- YPtBi (space group F-43m), neutral missing Y atom, calculated in a cell of 24 atoms: DFT-PBE calculated energy separation between the highest filled and lowest empty states 0.000 eV
- L-SbOF (space group Pnma), neutral Sb vacancy, 24-atom cell: PBE+D3(BJ) avg. 1NN radial relaxation around the defect (+ outward, − inward) 0.273 Å, largest displacement magnitude among host-lattice atoms 1.027 Å
- CoNiAsSb (space group P3m1): DFT-PBE (remark: doubtful: it includes the strain energy of another functional's geometry) formation energy -0.1 eV/atom
- HfSnS4 (space group P3m1), neutral missing Sn atom, 24-atom simulation cell, with respect to the elemental phases: MACE-MPA-0+D3(BJ) (machine-learned potential) ΔEf 4.1 eV
- Al2Se2ClBr (space group Pmm2), O dopant on a Br site, (001) biaxial strain ε∥ = -1.2% (ordered-cell indexing), 1 of 4 sublattice sites: MACE-MPA-0+D3(BJ) (machine-learned potential) ΔE_sub -1.1 eV
- TiNbRu2(110) slab (space group Fm-3m), 4.4 Å slab: DFT-r2SCAN (remark: doubtful) density of states within about 0.2 eV of the Fermi energy 0.777 states/eV per atom
- In2TeSe (space group R3m): r2SCAN+D3(BJ) harmonic average of the effective mass of holes over crystal directions 0.200 m_0
- GeO2(100) slab (space group P4_32_12), 5.0 Å slab: DFT-PBEsol VBM depth below vacuum 8.5 eV
- Mg2GeSiO6 (space group R3), neutral missing O atom (site 2 of 2), 40-atom simulation cell, with respect to the elemental phases: DFT (LDA) ΔEf 5.7 eV
- NiAs-type MgTe(10-10) slab (space group P6_3/mmc), 7.2 Å slab: DFT-r2SCAN surface energy σ 0.4 J m⁻²
- Hf2S3Se (space group P3m1), In dopant on a Hf site (next to 6 S), 1 of 8 replaced: r2SCAN+D3(BJ) calculated widest band gap in the vicinity of the Fermi level 0.919 eV, calculated energy separation between the highest filled and lowest empty states 0.000 eV
- La2Pd2Cd (space group P4/mbm): r2SCAN+rVV10 (remark: doubtful) density of states within about 0.2 eV of the Fermi energy 0.662 states/eV per atom
- TiCoNiSi6(100) slab (space group I4mm), 7.2 Å slab: DFT-r2SCAN vacuum work function 4.8 eV
- L10 NiCu(110) slab (space group P4/mmm), 3.5 Å slab: MACE-MPA-0 (machine-learned potential) surface energy σ 1.7 J m⁻²
- BaSi2(11-20) slab (space group P6/mmm), 6.1 Å slab: DFT (LDA) surface energy σ 0.7 J m⁻²
- Si3GeO8 (space group P3): DFT-PBE volume per atom 17 Å³ per atom
- Zr3CN (space group R3c), neutral N interstitial, 30-atom cell, from the pure elements: AM05 (remark: doubtful: it includes the strain energy of another functional's geometry) ΔEf -3.6 eV
- Si(111) slab, 15.7 Å slab, dangling bonds saturated with H: revPBE (remark: doubtful: it includes the strain energy of another functional's geometry) E_surf with the bulk solid and H2 molecules as reference states 0.124 J m⁻²
- In2Ga3P2As3 (space group Cm): DFT-PBEsol harmonic average of the effective mass of holes over crystal directions 0.075 m_0, ΔE_mix vs. Imm2 Ga5P2As3 and Imm2 In5P2As3 13.57 meV/atom
- Li4La4SiGe5 (space group Cm): DFT-PBEsol calculated band-gap energy 0.0 eV
- Hf8C5N (space group C222): PET-OMat-S (machine-learned potential) formation energy -1.0 eV/atom
- InAlAs2 (space group Ima2), neutral antisite Al on the As sublattice (next to 1 Al and 3 In), calculated in a cell of 32 atoms: DFT-PBE (remark: doubtful: the moment doesn't fit the electron count, so bands are partly filled on this k-mesh) calculated energy separation between the highest filled and lowest empty states 0.000 eV
- marcasite-type NiSb2(010) slab, 9.6 Å slab: DFT-PBE surface energy σ 0.7 J m⁻²
- CuAlSnO4 (space group Imma), neutral Cu interstitial, calculated in a cell of 28 atoms: DFT-r2SCAN net magnetic moment of the simulation cell (spin only) 1 μB, largest on-site spin moment 0.381 μB